Calculated properties

At the r²SCAN+rVV10 level, one Al atom on free-standing pristine graphene, at 4% biaxial tension (at the transition state for passing through) shows a distance from the sheet's mid-plane of 1.05 Å, a Bader charge of Al of 2.08 e, a Hirshfeld moment of Al of 0.38 μB, a net spin moment of 1 μB, a shortest Al-C distance of 1.88 Å and a deformation energy of the sheet of 10.54 eV.
At the r²SCAN+rVV10 level, one Ir adatom on free-standing monolayer 1H-MoS2 with three vacant S columns around one ring (adatom at its binding site) (remark: this method missed its lab check) shows a distance from the sheet's mid-plane of 1.41 Å.
At the r²SCAN+rVV10 level, Ti adatom on freestanding perfect graphene, biaxially stretched by 4% (adatom at its binding site) (remark: this method missed its lab check) shows a distance from the sheet's mid-plane of 1.72 Å.
At the r²SCAN+rVV10 level, Ta/1H-MoS2 free-standing monolayer with a four-S vacancy cluster made of two adjacent empty columns (one Ta atom) (TS for passing through the sheet) shows a distance from the sheet's mid-plane of 1.02 Å, a Bader charge of Ta of 1.24 e, a Hirshfeld moment of Ta of 0.04 μB, a net spin moment of 1 μB, a shortest Ta-S distance of 2.46 Å and a shortest Ta-Mo distance of 2.47 Å.
According to r²SCAN+rVV10, single Pt adatom on a free-standing pristine 1T-PtSe2 monolayer (TS for passing through the sheet) has a distance from the sheet's mid-plane of 0.43 Å, a Bader charge of Pt of -0.02 e, a Hirshfeld moment of Pt of 0.00 μB, a net spin moment of 0 μB, a shortest Pt-Se distance of 2.38 Å and a shortest Pt-Pt distance of 2.58 Å.
At the r²SCAN+rVV10 level, Sc adatom on free-standing 1H-MoSe2 monolayer with a MoSe_6 vacancy, one Mo removed with all six nearest Se (TS for passing through the sheet) shows a distance from the sheet's mid-plane of 0.03 Å, a Bader charge of Sc of 1.59 e, a Hirshfeld moment of Sc of 0.22 μB, a net spin moment of 3 μB, a shortest Sc-Se distance of 2.91 Å and a shortest Sc-Mo distance of 2.93 Å.